Calculated properties

AgPtZr$_{4}$ in P4/mmm by MS-PBEl (remark: doubtful: it includes the strain energy of another functional's geometry) -> ΔE$_{f}$ -0.5 eV atom⁻¹
Ag2In2Te3Se in Pc by HSE06 -> ΔE$_{f}$ -0.4 eV atom⁻¹
Zr$_{3}$MgN$_{4}$ in I4/mmm by r2SCAN+D3(BJ) -> ΔE$_{f}$ -1.9 eV atom⁻¹
perovskite MnErO$_{3}$ by PBEsol -> ΔE$_{f}$ -2.6 eV atom⁻¹
MgCdZn4S2Se4 in P1 by LDA (remark: doubtful: it includes the strain energy of another functional's geometry) -> ΔE$_{f}$ -0.8 eV atom⁻¹
Sn$_{2}$ZnHf$_{6}$ in P$\bar{6}$2m by HSE06 (remark: doubtful: it includes the strain energy of another functional's geometry) -> ΔE$_{f}$ -0.3 eV atom⁻¹
ordered Ba$_{0.5}$Sr$_{0.5}$MgBi$_{2}$ in I4mm by PBEsol+D3(BJ) (remark: doubtful: it includes the strain energy of another functional's geometry) -> ΔE$_{f}$ -0.7 eV atom⁻¹
Cu$_{3}$PtNiSc$_{3}$ in P$\bar{6}$2c by PET-OMat-S (machine-learned potential) -> ΔE$_{f}$ -0.5 eV atom⁻¹